Calculated properties

Q: What does r2SCAN+rVV10 give for monolayer WS2 under 3% of biaxial tension (remark: a thin slab's edges, which may be those of its other face)?
A: The valence band maximum relative to the vacuum level is -5.75 eV and the conduction band minimum relative to the vacuum level is -4.52 eV.